First-principles data

Task: estimate the HSE06@PBE result for Al₂YLaSe₆ (space group R32).
Answer: calculated minimum vertical band gap 1.488 eV

Task: estimate the DFT (PBEsol) result for Si (space group C2/m) (+2.4% uniaxial strain along [100]).
Answer: calculated minimum vertical band gap 0.456 eV
Experimentally, unstrained Si (Fd-3m) has a smallest direct gap of 3.45 eV (low temperature).